First-principles data

Crystal  Space group  Method  Volume [Å³ per atom]
Y2ZnMnO6  P21/c  r2SCAN+U  11.0
ThMn2AsN  Cmcm, No. 63  r2SCAN+rVV10  17.9
LiAlGeSe4  I-4  HSEsol  24.0
Rb2K2PtSe5  Pmma, No. 51  r2SCAN+rVV10  28.8